[r²SCAN] amorphous In-Ga oxide (In:Ga = 1:2), O atom (bonded to 2 In and 2 Ga at 1.93 to 2.32 Å) (the higher in coupling of 2 such), defect-free, quenched sample 4 (remark: such values missed their lab check; a learned potential made the glass): ¹⁷O C_Q = 2.45 MHz, electric field gradient asymmetry parameter = 0.68